Calculated properties

Crystal; Symmetry; System; experiment; Functional; Remark; Result
TaSi2; P3212; Cr substituting for Si, 1 in 18; -; SevenNet-0 (machine-learned potential); -; substitution energy 0.62 eV
α-Ta2C; P-3m1; nickel replacing tantalum, 1 in every 18 substituted; -; optPBE-vdW; -; density of states within about 0.4 eV of the Fermi level 0.366 states/eV per atom
Al2Ga2BAs5; Cm; neutral aluminum antisite on the arsenic site (site 4 of 5), 30 atoms per supercell, pure elements as reference; -; PBEsol; -; formation energy 2.69 eV
NbZr2Hf2S10; P-3m1; neutral sulfur antisite on the zirconium site, supercell of 45 atoms; -; HSE06+D3(BJ); -; density of states within about 0.4 eV of the Fermi level 0.164 states/eV per atom
Rh3W(10-11) surface; P63/mmc; 9.6 Å thick; -; r²SCAN; -; "mean distance to the nearest neighbour 2.569 Å; distance between the film's outermost nuclei 8.862 Å; shortest distance between two atoms 2.442 Å"
L12 Ni3Sn; Pm-3m; Ge substituting for Ni, 1 in 24; -; r2SCAN+rVV10; -; substitution energy 0.80 eV
ZrCaP2; -; (11-20)-oriented film, thickness ≈ 9 Å, indices referred to the ordered cell, Mg substituted for the outermost Ca; -; r²SCAN; -; ionization potential 4.54 eV
ilmenite NbLiO3; -; -; NbLiO3 (R3c): optical gap 3.78 eV; B3LYP; -; "computed widest gap near the Fermi level 5.804 eV; computed gap between filled and empty levels 5.804 eV"
RhSeI; P21/m; -; -; SG4; doubtful; electron effective mass 0.34 m_e
MoHfGe(100) surface; Pnma; 3.5 Å thick; -; vdW-DF2; -; work function 3.45 eV
BaAg2AlSe4; I222; neutral Al vacancy, 32-atom cell; -; HSE06; -; density of states within about 0.4 eV of the Fermi level 0.242 states/eV per atom
Ga2Ag2Mg2Se5I; Cm; intermediate pair; -; PET-OMat-S (machine-learned potential); -; interaction energy of the pair (negative for attraction) -0.216 eV
V3WSe8; -; neutral selenium monovacancy (site 4 of 4) in a sheet, supercell of 36 atoms; -; r²SCAN; doubtful; work function 5.32 eV
PtTiSe3Te; P3m1; rhodium replacing platinum, 1 in every 4 substituted; -; r2SCAN-L; -; density of states within about 0.4 eV of the Fermi level 0.518 states/eV per atom
In3P2As; C2; -; -; r²SCAN; -; formation energy -0.38 eV/atom
CsCl-type RuSi; -; silver replacing ruthenium, 1 in every 16 substituted; -; HSE06; -; density of states within about 0.4 eV of the Fermi level 0.200 states/eV per atom